Calculated properties

We ran PBE on Zn2NBr (space group Pnma) (biaxially strained by +2.4% in the (100) plane) and found that its longest distance from N to its first shell of neighbours is 1.953 Å and its strain normal to the (100) plane is -1.785 %.